According to r²SCAN, an O atom (bonded to 1 In and 2 Ga; 3.85 Å from the defect) at an O vacancy holding two H (charge 0; as two H on metals; the missing O was bonded to 3 Ga; nearest metals Ga at 1.9 Å, Ga at 2.3 Å, Ga at 2.4 Å, Ga at 2.9 Å and Ga at 3.0 Å) in amorphous In-Ga oxide (In:Ga = 1:2) (remark: not checked against measurements; a learned potential made the glass; with the core hole its sign may differ) has an O 1s binding energy shift without final-state effects, relative to the O average in the defect-free film of 0.04 eV and an initial-state O 1s core-level binding energy shift relative to the same atom in the defect-free structure of -0.07 eV.
At the r²SCAN level, an O atom (bonded to 2 In and 1 Zn; 3.34 Å from the defect) at an O vacancy holding two H (charge 0; as one H on metal and a hydroxyl; the missing O was bonded to 3 In; nearest metals In at 2.0 Å, In at 2.2 Å, In at 2.3 Å, Zn at 3.0 Å and In at 3.2 Å) in amorphous InGaZnO₄ (remark: not checked against measurements; a learned potential made the glass; includes a lasting rearrangement of the glass; with the core hole its sign may differ) shows an O 1s binding energy shift without final-state effects, relative to the O average in the defect-free film of -0.52 eV and an initial-state O 1s core-level binding energy shift relative to the same atom in the defect-free structure of -0.01 eV.
At the r²SCAN level, an O atom (bonded to 1 Ga and 2 Zn; 1.63 Å from the defect) at an O vacancy with one H 2.5 Å away (charge +1; as H on metal; the missing O was bonded to 3 Ga; the metals nearest to the vacant site are Ga at 1.8 Å, Ga at 2.2 Å, Ga at 2.3 Å, Zn at 2.8 Å and Ga at 3.1 Å) in amorphous 1:4:1 indium-gallium-zinc oxide (remark: not checked against measurements; a learned potential made the glass; without the cell's charged background, about 0.2 eV higher per unit of positive charge; with the core hole its sign may differ) shows an O 1s binding energy shift without final-state effects, relative to the O average in the defect-free film of -0.01 eV and an initial-state O 1s core-level binding energy shift relative to the same atom in the defect-free structure of 0.37 eV.
At the r²SCAN level, an O atom (bonded to 2 Ga and 1 Zn; 3.65 Å from the defect) at interstitial H (charge -1; as a hydroxyl; nearest metals Zn at 2.3 Å, Ga at 2.4 Å, Ga at 2.5 Å, Ga at 2.7 Å and Ga at 2.8 Å) in gallium zinc oxide (amorphous, 2 Ga per 1 Zn) (remark: not checked against measurements; a learned potential made the glass; metals trap two of the electrons; includes a lasting rearrangement of the glass; without the cell's charged background, about 0.2 eV higher per unit of positive charge; with the core hole its sign may differ) shows an O 1s binding energy shift without final-state effects, relative to the O average in the defect-free film of 0.15 eV and an initial-state O 1s core-level binding energy shift relative to the same atom in the defect-free structure of 0.17 eV.
At the r²SCAN level, an O atom (bonded to 1 In and 2 Ga; 3.83 Å from the defect) at interstitial H (charge +1; as a hydroxyl; nearest metals Ga at 2.4 Å, Ga at 2.6 Å, Ga at 2.9 Å, Ga at 2.9 Å and In at 3.1 Å) in indium gallium oxide (amorphous, 1 In per 5 Ga) (remark: not checked against measurements; a learned potential made the glass; includes a lasting rearrangement of the glass; without the cell's charged background, about 0.2 eV higher per unit of positive charge; with the core hole its sign may differ) shows an O 1s binding energy shift without final-state effects, relative to the O average in the defect-free film of -0.17 eV and an initial-state O 1s core-level binding energy shift relative to the same atom in the defect-free structure of -0.01 eV.
At the r²SCAN level, an O atom (bonded to 1 In, 1 Ga and 1 Zn; 3.12 Å from the defect) at an O vacancy (charge 0; the missing O was bonded to 1 In, 1 Ga and 1 Zn; nearest metals In at 1.8 Å, Ga at 2.5 Å, Zn at 2.6 Å, Zn at 2.7 Å and In at 3.3 Å) in amorphous 3:2:1 indium-gallium-zinc oxide (remark: not checked against measurements; a learned potential made the glass; it may ionize in a larger cell; with the core hole its sign may differ) shows an O 1s binding energy shift without final-state effects, relative to the O average in the defect-free film of -0.56 eV and an initial-state O 1s core-level binding energy shift relative to the same atom in the defect-free structure of 0.02 eV.
According to r²SCAN, an O atom (bonded to 3 In and 1 Zn; 3.41 Å from the defect) at an O vacancy holding one H (charge +1; as H on metal; the missing O was bonded to 4 Zn; nearest metals Zn at 1.9 Å, Zn at 1.9 Å, Zn at 2.0 Å, Zn at 2.5 Å and Zn at 3.5 Å) in indium zinc oxide (amorphous, 1 In per 2 Zn) (remark: not checked against measurements; a learned potential made the glass; without the cell's charged background, about 0.2 eV higher per unit of positive charge; with the core hole its sign may differ) has an O 1s binding energy shift without final-state effects, relative to the O average in the defect-free film of 0.40 eV and an initial-state O 1s core-level binding energy shift relative to the same atom in the defect-free structure of 0.09 eV.
According to r²SCAN, an O atom (bonded to 3 In; 2.77 Å from the defect) at an O vacancy holding one H (charge +1; as H on metal; the missing O was bonded to 1 In and 2 Ga; nearest metals Ga at 1.9 Å, Ga at 2.2 Å, In at 2.8 Å, In at 3.4 Å and In at 3.5 Å) in amorphous 3:1:1 indium-gallium-zinc oxide (remark: not checked against measurements; a learned potential made the glass; without the cell's charged background, about 0.2 eV higher per unit of positive charge; with the core hole its sign may differ) has an O 1s binding energy shift without final-state effects, relative to the O average in the defect-free film of -0.71 eV and an initial-state O 1s core-level binding energy shift relative to the same atom in the defect-free structure of 0.21 eV.
According to r²SCAN, an O vacancy (charge 0) in amorphous In-Ga-Zn oxide (In:Ga:Zn = 10:1:1) (remark: not checked against measurements; a learned potential made the glass; with the core hole its sign may differ; some sites may ionize in a larger cell; some sites aren't minima in HSE06; some sites include a lasting rearrangement of the glass) has an initial-state O 1s core-electron binding energy shift (ΔCEBE) from the same atoms in the defect-free host, averaged over O within 4 Å of the defect, mean of 26 sites sampled of 0.04 eV, an initial-state ΔE_B(O 1s) (mean for the defect's O neighbors within 4 Å, referenced to the same atoms in the defect-free cell, lowest of 26 sites) of -0.07 eV, an initial-state chemical shift of the O 1s binding energy (average for neighbouring O atoms up to 4 Å from the defect, relative to their own defect-free values, upper end of the range over 26 sites) of 0.17 eV and a 1σ scatter in the initial-state O 1s XPS binding-energy shift among 26 sites, each averaged over the O within 4 Å of the defect, relative to the same atoms without it of 0.06 eV.
According to r²SCAN, an O atom (bonded to 3 In; 3.46 Å from the defect) at interstitial H (charge +1; as a hydroxyl; nearest metals In at 2.6 Å, In at 2.8 Å, In at 2.9 Å, In at 2.9 Å and In at 3.1 Å) in indium zinc oxide (amorphous, 5 In per 1 Zn) (remark: not checked against measurements; a learned potential made the glass; without the cell's charged background, about 0.2 eV higher per unit of positive charge; with the core hole its sign may differ) has an O 1s binding energy shift without final-state effects, relative to the O average in the defect-free film of -0.12 eV and an initial-state O 1s core-level binding energy shift relative to the same atom in the defect-free structure of 0.11 eV.
According to r²SCAN, an O atom (bonded to 1 In, 1 Ga and 1 Zn; 3.96 Å from the defect) at interstitial H (charge +1; as a hydroxyl; nearest metals Zn at 2.4 Å, Zn at 2.5 Å, Zn at 2.6 Å, Ga at 2.9 Å and Zn at 3.2 Å) in amorphous In-Ga-Zn oxide (In:Ga:Zn = 2:1:3) (remark: not checked against measurements; a learned potential made the glass; includes a lasting rearrangement of the glass; without the cell's charged background, about 0.2 eV higher per unit of positive charge; with the core hole its sign may differ) has an O 1s binding energy shift without final-state effects, relative to the O average in the defect-free film of 0.24 eV and an initial-state O 1s core-level binding energy shift relative to the same atom in the defect-free structure of 0.32 eV.
According to r²SCAN, an O atom (bonded to 1 In, 2 Ga and 1 Zn; to 1 In and 3 Ga without the defect; 2.59 Å from the defect) at an O vacancy with one H 3.9 Å away (charge -1; as H on metal; the missing O was bonded to 1 In, 2 Ga and 1 Zn; the metals nearest to the vacant site are Zn at 1.5 Å, Ga at 1.8 Å, Ga at 2.1 Å, Zn at 2.6 Å and In at 3.6 Å) in amorphous In-Ga-Zn oxide (In:Ga:Zn = 2:3:1) (remark: not checked against measurements; a learned potential made the glass; metals trap two of the electrons, and in HSE06 such forms are almost never as stable as charge +1; without the cell's charged background, about 0.2 eV higher per unit of positive charge; with the core hole its sign may differ) has an O 1s binding energy shift without final-state effects, relative to the O average in the defect-free film of -0.32 eV and an initial-state O 1s core-level binding energy shift relative to the same atom in the defect-free structure of -0.06 eV.
At the r²SCAN level, an O atom (bonded to 2 In and 1 Ga; to 3 In without the defect; 3.18 Å from the defect) at interstitial H (charge -1; as a hydroxyl; nearest metals In at 2.8 Å, In at 2.8 Å, In at 3.0 Å, In at 3.0 Å and In at 3.2 Å) in amorphous In-Ga oxide (In:Ga = 2:1) (remark: not checked against measurements; a learned potential made the glass; metals trap two of the electrons, and in HSE06 such forms are almost never as stable as charge +1; includes a lasting rearrangement of the glass; without the cell's charged background, about 0.2 eV higher per unit of positive charge; with the core hole its sign may differ) shows an O 1s binding energy shift without final-state effects, relative to the O average in the defect-free film of -0.12 eV and an initial-state O 1s core-level binding energy shift relative to the same atom in the defect-free structure of 0.00 eV.
According to r²SCAN, an O atom (neighbours Ga at 1.81 Å (which has 4 O), Zn at 1.92 Å (4 O), Ga at 1.95 Å (5 O)) in gallium zinc oxide (amorphous, 1 Ga per 1 Zn) (quenched sample no. 4, free of defects) (remark: not checked against measurements; a learned potential made the glass) has an O 1s binding energy shift without final-state effects, relative to the O average in the defect-free film of -0.10 eV.
At the r²SCAN level, an O atom (bonded to 2 Ga and 1 Zn; 3.90 Å from the defect) at an O vacancy holding two H (charge +2; as one H on metal and a hydroxyl; the missing O was bonded to 2 Ga and 1 Zn; nearest metals Ga at 1.8 Å, Ga at 2.1 Å, Zn at 2.5 Å, Ga at 2.9 Å and Ga at 3.1 Å) in gallium zinc oxide (amorphous, 5 Ga per 1 Zn) (remark: not checked against measurements; a learned potential made the glass; without the cell's charged background, about 0.2 eV higher per unit of positive charge; with the core hole its sign may differ) shows an O 1s binding energy shift without final-state effects, relative to the O average in the defect-free film of 0.40 eV and an initial-state O 1s core-level binding energy shift relative to the same atom in the defect-free structure of 0.50 eV.
According to r²SCAN, an O atom (bonded to 2 In and 1 Zn; 3.92 Å from the defect) at interstitial H (charge -1; as a hydroxyl; nearest metals Zn at 2.4 Å, Zn at 2.5 Å, Zn at 2.7 Å, Zn at 2.8 Å and Zn at 2.8 Å) in indium zinc oxide (amorphous, 1 In per 5 Zn) (remark: not checked against measurements; a learned potential made the glass; it may ionize in a larger cell; metals trap two of the electrons, and in HSE06 such forms are almost never as stable as charge +1; without the cell's charged background, about 0.2 eV higher per unit of positive charge; with the core hole its sign may differ) has an O 1s binding energy shift without final-state effects, relative to the O average in the defect-free film of -0.30 eV and an initial-state O 1s core-level binding energy shift relative to the same atom in the defect-free structure of -0.02 eV.